Relaxed structures from a DFT study of the reaction CCTBA → CO* + C11H10Co2O5* (dissociative adsorption) on bare Rh(111)

They can include metastable forms and reference structures, such as a clean host or a free molecule. Learned potentials proposed many of the starting structures, and made any amorphous part.

A slab (Rh64), relaxed in r2SCAN+rVV10 with the first 32 atoms held:
64
Lattice="10.7142 0 0 -5.3571 9.2788 0 0 0 30" pbc="T T F"
Rh 0 1.546 6
Rh 2.679 1.546 6
Rh 5.357 1.546 6
Rh 8.036 1.546 6
Rh -1.339 3.866 6
Rh 1.339 3.866 6
Rh 4.018 3.866 6
Rh 6.696 3.866 6
Rh -2.679 6.186 6
Rh 0 6.186 6
Rh 2.679 6.186 6
Rh 5.357 6.186 6
Rh -4.018 8.506 6
Rh -1.339 8.506 6
Rh 1.339 8.506 6
Rh 4.018 8.506 6
Rh 1.339 0.773 8.187
Rh 4.018 0.773 8.187
Rh 6.696 0.773 8.187
Rh 9.375 0.773 8.187
Rh 0 3.093 8.187
Rh 2.679 3.093 8.187
Rh 5.357 3.093 8.187
Rh 8.036 3.093 8.187
Rh -1.339 5.413 8.187
Rh 1.339 5.413 8.187
Rh 4.018 5.413 8.187
Rh 6.696 5.413 8.187
Rh -2.679 7.732 8.187
Rh 0 7.732 8.187
Rh 2.679 7.732 8.187
Rh 5.357 7.732 8.187
Rh 0 0 10.333
Rh 2.678 0 10.333
Rh 5.357 0 10.333
Rh 8.035 0 10.333
Rh -1.34 2.32 10.333
Rh 1.339 2.32 10.333
Rh 4.017 2.32 10.333
Rh 6.696 2.32 10.333
Rh -2.679 4.64 10.333
Rh 0 4.639 10.333
Rh 2.678 4.639 10.333
Rh 5.357 4.639 10.333
Rh -4.018 6.959 10.333
Rh -1.34 6.959 10.333
Rh 1.339 6.959 10.333
Rh 4.018 6.959 10.333
Rh 0 1.547 12.491
Rh 2.678 1.547 12.491
Rh 5.357 1.546 12.491
Rh 8.036 1.547 12.491
Rh -1.34 3.866 12.491
Rh 1.339 3.866 12.491
Rh 4.017 3.866 12.491
Rh 6.696 3.866 12.491
Rh -2.679 6.186 12.491
Rh 0 6.186 12.491
Rh 2.678 6.186 12.49
Rh 5.357 6.186 12.491
Rh -4.018 8.505 12.491
Rh -1.339 8.506 12.491
Rh 1.339 8.506 12.491
Rh 4.018 8.505 12.491

A slab (Rh64, net moment 0.5 μB), relaxed in r2SCAN+rVV10 with the first 32 atoms held:
64
Lattice="10.7142 0 0 -5.3571 9.2788 0 0 0 30" pbc="T T F"
Rh 0 1.546 6
Rh 2.679 1.546 6
Rh 5.357 1.546 6
Rh 8.036 1.546 6
Rh -1.339 3.866 6
Rh 1.339 3.866 6
Rh 4.018 3.866 6
Rh 6.696 3.866 6
Rh -2.679 6.186 6
Rh 0 6.186 6
Rh 2.679 6.186 6
Rh 5.357 6.186 6
Rh -4.018 8.506 6
Rh -1.339 8.506 6
Rh 1.339 8.506 6
Rh 4.018 8.506 6
Rh 1.339 0.773 8.187
Rh 4.018 0.773 8.187
Rh 6.696 0.773 8.187
Rh 9.375 0.773 8.187
Rh 0 3.093 8.187
Rh 2.679 3.093 8.187
Rh 5.357 3.093 8.187
Rh 8.036 3.093 8.187
Rh -1.339 5.413 8.187
Rh 1.339 5.413 8.187
Rh 4.018 5.413 8.187
Rh 6.696 5.413 8.187
Rh -2.679 7.732 8.187
Rh 0 7.732 8.187
Rh 2.679 7.732 8.187
Rh 5.357 7.732 8.187
Rh 0 0 10.341
Rh 2.678 0 10.341
Rh 5.357 0 10.341
Rh 8.035 0 10.341
Rh -1.339 2.32 10.341
Rh 1.339 2.32 10.341
Rh 4.018 2.32 10.341
Rh 6.696 2.32 10.341
Rh -2.679 4.639 10.341
Rh 0 4.639 10.341
Rh 2.679 4.639 10.341
Rh 5.357 4.639 10.341
Rh -4.018 6.959 10.341
Rh -1.339 6.959 10.341
Rh 1.339 6.959 10.341
Rh 4.018 6.959 10.341
Rh 0 1.547 12.5
Rh 2.678 1.546 12.5
Rh 5.357 1.546 12.501
Rh 8.036 1.547 12.5
Rh -1.34 3.866 12.5
Rh 1.339 3.866 12.5
Rh 4.018 3.866 12.5
Rh 6.696 3.866 12.5
Rh -2.679 6.186 12.5
Rh 0 6.186 12.5
Rh 2.678 6.186 12.5
Rh 5.357 6.186 12.5
Rh -4.018 8.505 12.5
Rh -1.339 8.506 12.5
Rh 1.339 8.506 12.5
Rh 4.018 8.506 12.5

A slab (C12Co2H10O6Rh64, net moment 1.6 μB), relaxed in r2SCAN+rVV10 with the first 32 atoms held:
94
Lattice="10.7142 0 0 -5.3571 9.2788 0 0 0 30" pbc="T T F"
Rh 0 1.546 6
Rh 2.679 1.546 6
Rh 5.357 1.546 6
Rh 8.036 1.546 6
Rh -1.339 3.866 6
Rh 1.339 3.866 6
Rh 4.018 3.866 6
Rh 6.696 3.866 6
Rh -2.679 6.186 6
Rh 0 6.186 6
Rh 2.679 6.186 6
Rh 5.357 6.186 6
Rh -4.018 8.506 6
Rh -1.339 8.506 6
Rh 1.339 8.506 6
Rh 4.018 8.506 6
Rh 1.339 0.773 8.187
Rh 4.018 0.773 8.187
Rh 6.696 0.773 8.187
Rh 9.375 0.773 8.187
Rh 0 3.093 8.187
Rh 2.679 3.093 8.187
Rh 5.357 3.093 8.187
Rh 8.036 3.093 8.187
Rh -1.339 5.413 8.187
Rh 1.339 5.413 8.187
Rh 4.018 5.413 8.187
Rh 6.696 5.413 8.187
Rh -2.679 7.732 8.187
Rh 0 7.732 8.187
Rh 2.679 7.732 8.187
Rh 5.357 7.732 8.187
Rh 2.678 0.017 10.343
Rh 5.357 -0.001 10.333
Rh 8.027 0.005 10.34
Rh 1.345 2.32 10.328
Rh 4.021 2.322 10.338
Rh 6.691 2.324 10.341
Rh 9.368 2.319 10.342
Rh -0.005 4.635 10.337
Rh 2.687 4.636 10.345
Rh -1.335 6.981 10.342
Rh 1.34 6.963 10.339
Rh 4.012 6.957 10.321
Rh 6.696 6.957 10.342
Rh -5.353 9.277 10.332
Rh 5.354 4.635 10.37
Rh 8.025 4.64 10.351
Rh 0.014 1.541 12.489
Rh 5.386 1.545 12.506
Rh 8.045 1.554 12.505
Rh -1.322 3.843 12.506
Rh 1.315 3.862 12.482
Rh -0.008 6.163 12.477
Rh 2.675 6.21 12.483
Rh -1.351 8.445 12.506
Rh -4.042 8.537 12.489
Rh 1.358 8.494 12.508
Rh 4.03 8.512 12.48
Rh 2.69 1.567 12.621
Rh 3.97 3.915 12.638
Rh -2.659 6.175 12.553
Rh 5.35 6.223 12.564
Rh 6.68 3.849 12.665
C 6.734 5.52 13.948
C 4.032 0.99 14.077
Co 4.831 2.628 14.619
C 3.655 4.119 14.558
O -1.438 9.159 14.597
O 6.74 5.647 15.127
O 1.431 8.384 15.118
O 3.057 4.818 15.289
O -1.723 3.408 15.425
C 6.713 0.196 15.477
C 8.036 2.795 15.583
H 2.151 1.109 15.948
Co 6.603 1.849 16.1
C 5.324 3.307 16.34
C 4.691 2.16 16.545
H 2.051 2.75 16.613
H 5.415 4.328 16.674
H -1.402 8.759 16.84
C 2.264 1.707 16.852
C 3.666 1.549 17.464
H 1.525 1.364 17.58
C 7.149 1.543 17.741
C 3.946 0.073 17.753
H -0.452 9.228 18.26
H -2.191 8.96 18.409
H 3.471 3.394 18.608
O 7.5 1.331 18.808
C 3.725 2.347 18.779
H 4.72 2.299 19.225
H 3.012 1.927 19.492

A slab (C12Co2H10O6Rh64, net moment 1.5 μB), relaxed in r2SCAN+rVV10 with the first 32 atoms held:
94
Lattice="10.7142 0 0 -5.3571 9.2788 0 0 0 30" pbc="T T F"
Rh 0 1.546 6
Rh 2.679 1.546 6
Rh 5.357 1.546 6
Rh 8.036 1.546 6
Rh -1.339 3.866 6
Rh 1.339 3.866 6
Rh 4.018 3.866 6
Rh 6.696 3.866 6
Rh -2.679 6.186 6
Rh 0 6.186 6
Rh 2.679 6.186 6
Rh 5.357 6.186 6
Rh -4.018 8.506 6
Rh -1.339 8.506 6
Rh 1.339 8.506 6
Rh 4.018 8.506 6
Rh 1.339 0.773 8.187
Rh 4.018 0.773 8.187
Rh 6.696 0.773 8.187
Rh 9.375 0.773 8.187
Rh 0 3.093 8.187
Rh 2.679 3.093 8.187
Rh 5.357 3.093 8.187
Rh 8.036 3.093 8.187
Rh -1.339 5.413 8.187
Rh 1.339 5.413 8.187
Rh 4.018 5.413 8.187
Rh 6.696 5.413 8.187
Rh -2.679 7.732 8.187
Rh 0 7.732 8.187
Rh 2.679 7.732 8.187
Rh 5.357 7.732 8.187
Rh 0.008 0.009 10.329
Rh 2.684 0.01 10.349
Rh 5.353 0.017 10.349
Rh 8.035 0.002 10.332
Rh -1.337 2.317 10.339
Rh 1.356 2.31 10.346
Rh 4.021 2.314 10.339
Rh 6.687 2.316 10.343
Rh 0.008 4.63 10.34
Rh 2.687 4.633 10.343
Rh 5.362 4.624 10.331
Rh 8.021 4.63 10.347
Rh -4.014 6.959 10.342
Rh -1.347 6.959 10.329
Rh 1.342 6.961 10.334
Rh 4.034 6.954 10.35
Rh 8.078 1.548 12.489
Rh -0.007 1.564 12.494
Rh -1.335 3.864 12.497
Rh 1.338 3.867 12.504
Rh 3.987 3.891 12.518
Rh -2.654 6.159 12.476
Rh -0.002 6.174 12.486
Rh 2.662 6.196 12.496
Rh 5.374 6.24 12.515
Rh -4.033 8.505 12.549
Rh 1.356 8.47 12.489
Rh 4.023 8.522 12.482
Rh 5.423 1.486 12.621
Rh 2.703 1.565 12.648
Rh 6.717 3.848 12.618
Rh -1.307 8.46 12.552
C -2.693 9.204 13.91
C 5.336 4.41 14.052
C 5.768 1.286 14.538
Co 4.587 2.765 14.617
O 5.461 5.522 14.576
O -2.689 9.067 15.09
O 2.613 6.31 15.228
O 6.382 0.584 15.255
O 0.452 2.048 15.478
C 1.417 2.64 15.648
C 2.725 5.22 15.571
H 7.305 4.287 15.84
Co 2.874 3.552 16.162
C 4.141 2.085 16.352
H 7.445 2.643 16.492
C 4.792 3.229 16.539
H 4.06 1.063 16.686
C 7.234 3.683 16.745
H 5.542 5.903 16.828
C 5.858 3.829 17.417
H 8.001 4.028 17.443
C 5.589 5.301 17.734
C 2.382 3.822 17.825
H 4.651 5.418 18.279
H 6.395 5.687 18.362
H 6.105 1.971 18.53
C 5.858 3.015 18.724
O 2.07 4.005 18.91
H 4.883 3.057 19.214
H 6.6 3.428 19.41

A slab (C12Co2H10O6Rh64, net moment 1.7 μB), relaxed in r2SCAN+rVV10 with the first 32 atoms held:
94
Lattice="10.7142 0 0 -5.3571 9.2788 0 0 0 30" pbc="T T F"
Rh 0 1.546 6
Rh 2.679 1.546 6
Rh 5.357 1.546 6
Rh 8.036 1.546 6
Rh -1.339 3.866 6
Rh 1.339 3.866 6
Rh 4.018 3.866 6
Rh 6.696 3.866 6
Rh -2.679 6.186 6
Rh 0 6.186 6
Rh 2.679 6.186 6
Rh 5.357 6.186 6
Rh -4.018 8.506 6
Rh -1.339 8.506 6
Rh 1.339 8.506 6
Rh 4.018 8.506 6
Rh 1.339 0.773 8.187
Rh 4.018 0.773 8.187
Rh 6.696 0.773 8.187
Rh 9.375 0.773 8.187
Rh 0 3.093 8.187
Rh 2.679 3.093 8.187
Rh 5.357 3.093 8.187
Rh 8.036 3.093 8.187
Rh -1.339 5.413 8.187
Rh 1.339 5.413 8.187
Rh 4.018 5.413 8.187
Rh 6.696 5.413 8.187
Rh -2.679 7.732 8.187
Rh 0 7.732 8.187
Rh 2.679 7.732 8.187
Rh 5.357 7.732 8.187
Rh 10.713 -0.001 10.337
Rh 1.354 2.312 10.347
Rh 4.019 2.3 10.339
Rh 9.362 2.313 10.34
Rh 0.003 4.641 10.331
Rh 2.684 4.64 10.345
Rh 5.349 4.637 10.345
Rh -4.01 6.963 10.346
Rh -1.331 6.964 10.332
Rh 1.338 6.969 10.338
Rh 4.016 6.963 10.329
Rh -2.661 9.271 10.337
Rh 2.665 9.277 10.348
Rh 6.673 2.304 10.361
Rh 8.027 4.651 10.358
Rh 0.013 9.267 10.362
Rh -0.009 1.555 12.495
Rh 8.037 1.558 12.504
Rh -1.341 3.849 12.488
Rh 1.316 3.873 12.484
Rh 4.016 3.938 12.499
Rh 6.703 3.867 12.486
Rh -2.682 6.142 12.536
Rh 0.007 6.147 12.472
Rh 2.678 6.188 12.48
Rh 5.359 6.207 12.484
Rh -4.057 8.534 12.498
Rh -1.353 8.473 12.545
Rh 4.035 8.514 12.491
Rh 5.359 1.549 12.634
Rh 2.633 1.562 12.602
Rh 1.361 8.496 12.703
C 3.953 2.188 14.103
C -1.929 7.931 14.352
O 3.965 3.35 14.534
C 1.578 8.215 14.487
Co 3.855 0.434 14.683
O -2.324 6.857 14.722
H 6.24 2.863 15.333
O 1.714 8.019 15.614
H 7.016 1.344 15.812
O 1.239 3.38 15.923
O 5.692 8.145 15.893
C 6.559 2.261 16.186
C 1.722 2.381 16.195
C -4.208 8.895 16.177
C 4.374 1.044 16.49
C -1.3 9.027 16.47
Co 2.424 0.791 16.627
H 7.321 2.825 16.729
H 4.333 3.831 16.762
H -0.995 8.058 16.831
C 5.389 1.961 17.136
C 4.759 3.278 17.597
H 6.45 0.291 18.053
H 5.527 3.9 18.064
H 3.974 3.097 18.334
C 2.185 0.84 18.368
C 5.935 1.203 18.36
H 6.643 1.839 18.897
H 5.13 0.936 19.047
O 2.032 0.868 19.5

A slab (C12Co2H10O6Rh64, net moment 0.5 μB), relaxed in r2SCAN+rVV10 with the first 32 atoms held:
94
Lattice="10.7142 0 0 -5.3571 9.2788 0 0 0 30" pbc="T T F"
Rh 0 1.546 6
Rh 2.679 1.546 6
Rh 5.357 1.546 6
Rh 8.036 1.546 6
Rh -1.339 3.866 6
Rh 1.339 3.866 6
Rh 4.018 3.866 6
Rh 6.696 3.866 6
Rh -2.679 6.186 6
Rh 0 6.186 6
Rh 2.679 6.186 6
Rh 5.357 6.186 6
Rh -4.018 8.506 6
Rh -1.339 8.506 6
Rh 1.339 8.506 6
Rh 4.018 8.506 6
Rh 1.339 0.773 8.187
Rh 4.018 0.773 8.187
Rh 6.696 0.773 8.187
Rh 9.375 0.773 8.187
Rh 0 3.093 8.187
Rh 2.679 3.093 8.187
Rh 5.357 3.093 8.187
Rh 8.036 3.093 8.187
Rh -1.339 5.413 8.187
Rh 1.339 5.413 8.187
Rh 4.018 5.413 8.187
Rh 6.696 5.413 8.187
Rh -2.679 7.732 8.187
Rh 0 7.732 8.187
Rh 2.679 7.732 8.187
Rh 5.357 7.732 8.187
Rh -0.001 0 10.34
Rh 2.679 -0.001 10.34
Rh 8.035 0 10.339
Rh -1.336 2.318 10.345
Rh 1.338 2.318 10.342
Rh 4.018 2.321 10.34
Rh 6.697 2.319 10.338
Rh -2.678 4.639 10.338
Rh 0.001 4.638 10.34
Rh 2.678 4.637 10.346
Rh 5.357 4.639 10.339
Rh -4.017 6.958 10.338
Rh -1.339 6.961 10.344
Rh 1.338 6.958 10.34
Rh 4.017 6.958 10.339
Rh -0.003 9.277 10.344
Rh -0.004 1.544 12.518
Rh 2.686 1.548 12.492
Rh 5.361 1.549 12.498
Rh 8.029 1.545 12.499
Rh -1.345 3.871 12.498
Rh 1.34 3.87 12.507
Rh 4.023 3.868 12.508
Rh 6.7 3.865 12.498
Rh -2.682 6.181 12.498
Rh 0.002 6.186 12.497
Rh 2.678 6.191 12.5
Rh 5.357 6.188 12.497
Rh -4.02 8.499 12.491
Rh -1.339 8.505 12.518
Rh 1.343 8.505 12.499
Rh 4.014 8.501 12.496
H 1.077 1.015 14.937
H -0.604 1.62 14.933
H 1.664 3.504 14.999
O -1.509 8.627 15.224
H -0.004 4.034 15.279
O 4.358 4.01 15.391
C 0.225 1.282 15.576
C 0.907 3.683 15.776
C 3.785 0.297 15.866
C 4.09 3.069 15.986
H -0.112 0.377 16.086
H 1.271 4.477 16.431
C 0.607 2.391 16.552
H -1.432 2.987 16.941
Co 3.728 1.677 16.984
O -3.948 7.482 17.126
C 1.818 2.02 17.355
C -0.564 2.65 17.513
C -3.609 8.41 17.699
C 5.292 1.596 17.847
H -0.844 1.741 18.047
H -0.311 3.421 18.243
C 2.601 2.477 18.344
O 6.29 1.574 18.399
Co 2.267 0.581 18.609
H 2.727 3.31 19.018
C 3.559 0.038 19.711
C 0.978 0.718 19.785
O -0.962 8.98 20.412
O 0.157 0.814 20.574

A slab (C12Co2H10O6Rh64, net moment 1.3 μB), relaxed in r2SCAN+rVV10 with the first 32 atoms held:
94
Lattice="10.7142 0 0 -5.3571 9.2788 0 0 0 30" pbc="T T F"
Rh 0 1.546 6
Rh 2.679 1.546 6
Rh 5.357 1.546 6
Rh 8.036 1.546 6
Rh -1.339 3.866 6
Rh 1.339 3.866 6
Rh 4.018 3.866 6
Rh 6.696 3.866 6
Rh -2.679 6.186 6
Rh 0 6.186 6
Rh 2.679 6.186 6
Rh 5.357 6.186 6
Rh -4.018 8.506 6
Rh -1.339 8.506 6
Rh 1.339 8.506 6
Rh 4.018 8.506 6
Rh 1.339 0.773 8.187
Rh 4.018 0.773 8.187
Rh 6.696 0.773 8.187
Rh 9.375 0.773 8.187
Rh 0 3.093 8.187
Rh 2.679 3.093 8.187
Rh 5.357 3.093 8.187
Rh 8.036 3.093 8.187
Rh -1.339 5.413 8.187
Rh 1.339 5.413 8.187
Rh 4.018 5.413 8.187
Rh 6.696 5.413 8.187
Rh -2.679 7.732 8.187
Rh 0 7.732 8.187
Rh 2.679 7.732 8.187
Rh 5.357 7.732 8.187
Rh -0.003 0.004 10.333
Rh 2.681 0.019 10.331
Rh 5.355 0.006 10.337
Rh 8.027 0.017 10.333
Rh 1.349 2.323 10.338
Rh 9.363 2.322 10.338
Rh 0.003 4.639 10.337
Rh 5.357 4.633 10.343
Rh 8.03 4.636 10.339
Rh -1.348 6.955 10.348
Rh 1.335 6.961 10.334
Rh 4.014 6.955 10.332
Rh 6.693 6.955 10.333
Rh 4.029 2.32 10.369
Rh 6.687 2.318 10.354
Rh 2.695 4.629 10.364
Rh -0.005 1.548 12.494
Rh 2.638 1.56 12.506
Rh 8.069 1.558 12.507
Rh -1.323 3.865 12.49
Rh 1.324 3.866 12.494
Rh -2.659 6.221 12.511
Rh 0.003 6.16 12.485
Rh 2.655 6.216 12.492
Rh 5.326 6.24 12.476
Rh -4.029 8.524 12.487
Rh -1.382 8.498 12.527
Rh 1.358 8.498 12.548
Rh 4.009 8.516 12.493
Rh 6.719 3.879 12.571
Rh 5.364 1.569 12.65
Rh 3.998 3.881 12.696
C -0.039 9.217 13.883
C 6.681 4.726 14.338
C 3.874 4.328 14.585
Co 5.508 3.344 14.708
O 7.224 5.664 14.841
O -0.117 8.989 15.047
H 3.222 0.904 15.341
O 3.203 4.95 15.323
H 2.364 2.445 15.565
O -1.164 3.822 15.784
O 2.659 9.078 15.775
C 7.534 0.816 15.966
C 8.551 3.322 16.022
C 2.792 1.582 16.079
Co 7.031 2.475 16.448
C 5.038 2.683 16.501
H 1.975 1.058 16.581
C 5.692 3.84 16.591
H 5.651 4.831 17.018
C 3.831 2.009 17.128
H 4.783 0.051 17.28
H 2.84 3.902 17.567
C 4.282 0.774 17.92
C 3.182 3.012 18.095
C 7.324 2.286 18.168
H 3.404 0.298 18.362
H 2.323 2.545 18.582
H 4.954 1.056 18.732
H 3.889 3.315 18.869
O 7.518 2.202 19.291

A slab (C12Co2H10O6Rh64, net moment 2.5 μB), relaxed in r2SCAN+rVV10 with the first 32 atoms held:
94
Lattice="10.7142 0 0 -5.3571 9.2788 0 0 0 27.5" pbc="T T F"
Rh 0 1.546 6
Rh 2.679 1.546 6
Rh 5.357 1.546 6
Rh 8.036 1.546 6
Rh -1.339 3.866 6
Rh 1.339 3.866 6
Rh 4.018 3.866 6
Rh 6.696 3.866 6
Rh -2.679 6.186 6
Rh 0 6.186 6
Rh 2.679 6.186 6
Rh 5.357 6.186 6
Rh -4.018 8.506 6
Rh -1.339 8.506 6
Rh 1.339 8.506 6
Rh 4.018 8.506 6
Rh 1.339 0.773 8.187
Rh 4.018 0.773 8.187
Rh 6.696 0.773 8.187
Rh 9.375 0.773 8.187
Rh 0 3.093 8.187
Rh 2.679 3.093 8.187
Rh 5.357 3.093 8.187
Rh 8.036 3.093 8.187
Rh -1.339 5.413 8.187
Rh 1.339 5.413 8.187
Rh 4.018 5.413 8.187
Rh 6.696 5.413 8.187
Rh -2.679 7.732 8.187
Rh 0 7.732 8.187
Rh 2.679 7.732 8.187
Rh 5.357 7.732 8.187
Rh 8.032 0.014 10.339
Rh 10.706 0.001 10.329
Rh 1.344 2.311 10.338
Rh 6.7 2.321 10.346
Rh 9.356 2.314 10.341
Rh 0.005 4.641 10.323
Rh 5.365 4.629 10.338
Rh 8.026 4.625 10.335
Rh -1.344 6.966 10.333
Rh 4.016 6.958 10.332
Rh 6.693 6.951 10.329
Rh 2.688 0.006 10.352
Rh 5.373 0.026 10.357
Rh 4.047 2.321 10.362
Rh 2.705 4.63 10.362
Rh 1.345 6.986 10.36
Rh 2.599 1.516 12.5
Rh 0.009 1.551 12.482
Rh -1.301 3.885 12.463
Rh 1.322 3.884 12.474
Rh -2.667 6.192 12.477
Rh 0.007 6.161 12.471
Rh 2.674 6.184 12.5
Rh 5.33 6.203 12.485
Rh -4.051 8.487 12.473
Rh -1.403 8.45 12.481
Rh 4.02 8.476 12.487
Rh 8.095 1.551 12.631
Rh 6.735 3.91 12.599
Rh 1.356 8.467 12.642
Rh 5.335 1.536 12.717
Rh 3.985 3.895 12.65
C 3.961 2.441 14.103
C 0.097 9.184 14.088
C 7.033 4.5 14.407
C 8.712 1.513 14.463
O 2.988 1.902 14.621
O -0.864 8.567 14.551
Co 5.571 3.23 14.797
Co 6.872 0.948 14.851
O -3.02 5.256 15.028
O 9.703 1.688 15.078
C 4.754 4.514 15.643
C 2.073 8.899 15.822
C 6.909 2.522 16.024
O 4.246 5.387 16.178
C 5.781 1.864 16.27
H 3.404 0.332 16.526
H 7.736 3.004 16.525
O 2.431 8.018 16.457
H -0.595 8.599 17.022
H 3.338 2.793 17.196
C 4.155 0.182 17.298
C 5.012 1.43 17.499
C 4.102 2.584 17.946
H 4.673 3.493 18.142
H -1.709 9.232 18.238
H 6.733 0.36 18.328
C 6.048 1.162 18.606
H 6.631 2.058 18.824
H 3.601 2.293 18.871
H 5.529 0.857 19.516

A slab (C12Co2H10O6Rh64, net moment 0.5 μB), relaxed in r2SCAN+rVV10 with the first 32 atoms held:
94
Lattice="10.7142 0 0 -5.3571 9.2788 0 0 0 27.5" pbc="T T F"
Rh 0 1.546 6
Rh 2.679 1.546 6
Rh 5.357 1.546 6
Rh 8.036 1.546 6
Rh -1.339 3.866 6
Rh 1.339 3.866 6
Rh 4.018 3.866 6
Rh 6.696 3.866 6
Rh -2.679 6.186 6
Rh 0 6.186 6
Rh 2.679 6.186 6
Rh 5.357 6.186 6
Rh -4.018 8.506 6
Rh -1.339 8.506 6
Rh 1.339 8.506 6
Rh 4.018 8.506 6
Rh 1.339 0.773 8.187
Rh 4.018 0.773 8.187
Rh 6.696 0.773 8.187
Rh 9.375 0.773 8.187
Rh 0 3.093 8.187
Rh 2.679 3.093 8.187
Rh 5.357 3.093 8.187
Rh 8.036 3.093 8.187
Rh -1.339 5.413 8.187
Rh 1.339 5.413 8.187
Rh 4.018 5.413 8.187
Rh 6.696 5.413 8.187
Rh -2.679 7.732 8.187
Rh 0 7.732 8.187
Rh 2.679 7.732 8.187
Rh 5.357 7.732 8.187
Rh 0.001 0 10.339
Rh 2.679 0.003 10.345
Rh 5.356 0 10.338
Rh 8.035 -0.001 10.339
Rh -1.339 2.32 10.339
Rh 1.341 2.319 10.343
Rh 4.017 2.319 10.341
Rh 6.696 2.321 10.341
Rh -2.679 4.64 10.341
Rh 0 4.64 10.338
Rh 2.679 4.64 10.34
Rh 5.36 4.639 10.344
Rh -1.34 6.96 10.338
Rh 1.341 6.959 10.342
Rh 4.016 6.958 10.343
Rh 6.695 6.958 10.341
Rh -0.005 1.545 12.498
Rh 2.678 1.546 12.518
Rh 5.361 1.542 12.495
Rh 8.038 1.543 12.498
Rh -1.334 3.865 12.497
Rh 1.334 3.866 12.494
Rh 4.021 3.865 12.492
Rh 6.701 3.864 12.512
Rh -2.674 6.19 12.497
Rh -0.005 6.186 12.498
Rh 2.674 6.186 12.511
Rh 5.36 6.188 12.506
Rh -4.02 8.504 12.498
Rh -1.336 8.503 12.5
Rh 1.338 8.51 12.5
Rh 4.018 8.512 12.497
H 2.704 5.027 14.982
H 5.148 5.794 14.99
H 2.372 6.779 15.018
O 2.724 1.755 15.237
O 6.972 3.754 15.312
H 4.763 7.492 15.317
C 2.52 5.886 15.642
C 4.938 6.52 15.789
C 3.517 2.299 15.862
C 6.044 3.483 15.928
H 1.586 5.706 16.179
H 5.826 6.597 16.421
C 3.696 6.104 16.591
Co 4.697 3.052 16.955
H 3.174 8.154 17.031
O 0.536 3.247 17.162
C 4.014 4.861 17.368
C 3.347 7.227 17.582
C 1.511 3.425 17.73
C 5.467 1.661 17.776
H 2.439 6.992 18.138
O 5.992 0.794 18.299
C 4.829 4.409 18.333
H 4.16 7.393 18.292
Co 3.036 3.712 18.621
H 5.622 4.718 18.997
C 3.257 2.301 19.688
C 2.51 4.863 19.829
O 3.418 1.395 20.365
O 2.182 5.601 20.638

A slab (C12Co2H10O6Rh64, net moment 1.3 μB), relaxed in r2SCAN+rVV10 with the first 32 atoms held:
94
Lattice="10.7142 0 0 -5.3571 9.2788 0 0 0 27.5" pbc="T T F"
Rh 0 1.546 6
Rh 2.679 1.546 6
Rh 5.357 1.546 6
Rh 8.036 1.546 6
Rh -1.339 3.866 6
Rh 1.339 3.866 6
Rh 4.018 3.866 6
Rh 6.696 3.866 6
Rh -2.679 6.186 6
Rh 0 6.186 6
Rh 2.679 6.186 6
Rh 5.357 6.186 6
Rh -4.018 8.506 6
Rh -1.339 8.506 6
Rh 1.339 8.506 6
Rh 4.018 8.506 6
Rh 1.339 0.773 8.187
Rh 4.018 0.773 8.187
Rh 6.696 0.773 8.187
Rh 9.375 0.773 8.187
Rh 0 3.093 8.187
Rh 2.679 3.093 8.187
Rh 5.357 3.093 8.187
Rh 8.036 3.093 8.187
Rh -1.339 5.413 8.187
Rh 1.339 5.413 8.187
Rh 4.018 5.413 8.187
Rh 6.696 5.413 8.187
Rh -2.679 7.732 8.187
Rh 0 7.732 8.187
Rh 2.679 7.732 8.187
Rh 5.357 7.732 8.187
Rh -0.003 0.004 10.333
Rh 2.681 0.019 10.331
Rh 5.355 0.006 10.337
Rh 8.027 0.017 10.333
Rh 1.349 2.323 10.338
Rh 9.363 2.322 10.338
Rh 0.003 4.639 10.337
Rh 5.357 4.633 10.343
Rh 8.03 4.636 10.339
Rh -1.348 6.955 10.348
Rh 1.335 6.961 10.334
Rh 4.014 6.955 10.332
Rh 6.693 6.955 10.333
Rh 4.029 2.32 10.369
Rh 6.687 2.318 10.354
Rh 2.695 4.629 10.364
Rh -0.005 1.548 12.494
Rh 2.638 1.56 12.507
Rh 8.069 1.558 12.507
Rh -1.323 3.865 12.49
Rh 1.324 3.866 12.494
Rh -2.659 6.221 12.511
Rh 0.003 6.16 12.485
Rh 2.655 6.216 12.492
Rh 5.326 6.24 12.476
Rh -4.029 8.524 12.487
Rh -1.382 8.498 12.527
Rh 1.358 8.498 12.548
Rh 4.009 8.516 12.493
Rh 6.719 3.879 12.571
Rh 5.364 1.569 12.65
Rh 3.998 3.881 12.696
C -0.039 9.217 13.883
C 6.681 4.726 14.338
C 3.874 4.328 14.585
Co 5.508 3.344 14.708
O 7.224 5.664 14.841
O -0.117 8.989 15.047
H 3.222 0.904 15.341
O 3.203 4.95 15.323
H 2.364 2.445 15.565
O -1.164 3.822 15.784
O 2.659 9.078 15.775
C 7.534 0.816 15.966
C 8.551 3.322 16.022
C 2.792 1.583 16.079
Co 7.031 2.475 16.449
C 5.038 2.683 16.502
H 1.975 1.058 16.581
C 5.692 3.84 16.591
H 5.651 4.831 17.018
C 3.831 2.009 17.128
H 4.783 0.052 17.28
H 2.84 3.903 17.567
C 4.282 0.774 17.92
C 3.182 3.012 18.095
C 7.324 2.286 18.168
H 3.403 0.299 18.362
H 2.322 2.545 18.582
H 4.954 1.056 18.732
H 3.889 3.316 18.869
O 7.518 2.202 19.291
